Computed values

DFT-r2SCAN run on monoclinic Ba₂Cu(AsO₄)₂ [C2/m], evaluated at temperature T = 600 K finished: phonon thermal conductivity (κ_ph) = 1.3 W/m·K, κ_lat without phonon-isotope scattering = 1.3 W/m·K, κ_lat (grain size 100 nm) = 1.1 W/m·K, thermal diffusivity α (lattice only) = 0.57 mm²/s, C_V = 2.21 MJ/(m³ K), heat-capacity-weighted anharmonic linewidth-to-frequency ratio in percent = 7.0
DFT-r2SCAN run on YTa7O19 [P-6c2] finished: mean α_L (100 K) = 3.2 10⁻⁶/K, mean α_L (200 K) = 4.8 10⁻⁶/K, mean α_L (300 K) = 5.8 10⁻⁶/K, mean α_L (400 K) = 6.4 10⁻⁶/K, mean α_L (500 K) = 6.8 10⁻⁶/K, mean α_L (700 K) = 7.1 10⁻⁶/K
HSE06 + spin-orbit coupling run on B20 OsSi, electron transport finished: maximum PF/τ at 300 K = 25 ×10¹⁰ W/(m K² s), maximum PF/τ at 600 K = 50 ×10¹⁰ W/(m K² s), maximum PF/τ at 900 K = 66 ×10¹⁰ W/(m K² s)
r²SCAN+U and HSE06 run on triclinic NiV₃O₈ [P1] finished: highest polar LO phonon frequency = 1049 cm⁻¹
DFT-r2SCAN run on tetragonal ordered Mg₀.₅Hg₀.₅SnP₂ [I4̄] (remark: signs depend on the cell's orientation) finished: second harmonic generation (SHG) coefficient d14 = 108 pm/V, second harmonic generation (SHG) coefficient d31 = -0.76 pm/V
r²SCAN and r²SCAN+rVV10 run on rhombohedral ordered In₀.₅Al₀.₅Sb [R3m] finished: n (E ⊥ c) = 3.462, refractive index for polarisation parallel to the c-axis = 3.474
DFT-r2SCAN run on monoclinic LuBiO₄ [P2/c] (remark: without LO-TO splitting) finished: highest Γ-point phonon frequency = 653 cm⁻¹
DFT-r2SCAN run on Sr2CaMoO6 [Pmmn] (remark: has imaginary modes) finished: electronic contribution to the dielectric constant = 4.19, real part of the refractive index = 2.05, birefringence δ = 0.063, normal-incidence reflectance below the band gap = 0.118, electronic part of the polarisability (α_el) = 17.5 Å³ per formula unit, highest polar LO phonon frequency = 846 cm⁻¹
r²SCAN+U run on rhombohedral Ba₃CoScO₆ [R3̄c], evaluated at temperature T = 600 K finished: median speed of heat-carrying phonons along the lowest-κ direction = 2.2 km/s, median phonon lifetime (heat-carrying modes, minimum-κ direction) = 8.2 ps
DFT-r2SCAN run on orthorhombic Sc₂Se₃ [Fddd], evaluated at temperature T = 300 K finished: a-axis lattice thermal conductivity = 4.1 W/m·K, phonon thermal conductivity along b = 4.2 W/m·K, lattice thermal conductivity along the c axis = 3.9 W/m·K
r²SCAN and HSE06 run on monoclinic Gd(SO₄)Cl [P2₁/c] finished: highest polar LO phonon frequency = 1330 cm⁻¹
HSE06 + spin-orbit coupling run on hexagonal CaP [P6̄2m], electron transport finished: Seebeck coefficient (1e+18 cm⁻³ doping, 900 K) = -632 uV/K, Seebeck coefficient (1e+19 cm⁻³ doping, 900 K) = -485 uV/K, Seebeck coefficient (1e+20 cm⁻³ doping, 900 K) = -297 uV/K, Seebeck coefficient (1e+21 cm⁻³ doping, 900 K) = -143 uV/K